Simulation summary

According to harmonic transition-state theory on RPBE//rev-vdW-DF2, cyclo[C(CH2)CCHCHCH]* → cyclo[C(CH2)CCCHCH]* + H* on the Al-terminated D0_23-ZrAl3(110) surface has a decadic logarithm of the forward rate coefficient in s⁻¹ at 200 °C of 0.4, a decadic logarithm of the forward rate coefficient in s⁻¹ at 300 °C of 2.6, a decadic logarithm of the forward rate coefficient in s⁻¹ at 400 °C of 4.1 and a log10(k_rev/s⁻¹) at 300 °C, per site at unit coverages of 0.7.
According to harmonic transition-state theory on r2SCAN+rVV10//rev-vdW-DF2, the cleavage of CH2CNCH2* into CH2NCCH* and H* on Al/Cu-terminated η2-CuAl(001) (setting with b shortest and a longest) (remark: the same calculation in rev-vdW-DF2 missed its lab check on barriers) has a decadic logarithm of the forward rate coefficient in s⁻¹ at 200 °C of -3.6, a decadic logarithm of the forward rate coefficient in s⁻¹ at 300 °C of -0.5, a decadic logarithm of the forward rate coefficient in s⁻¹ at 400 °C of 1.7 and a log10(k_rev/s⁻¹) at 300 °C, per site at unit coverages of 2.2.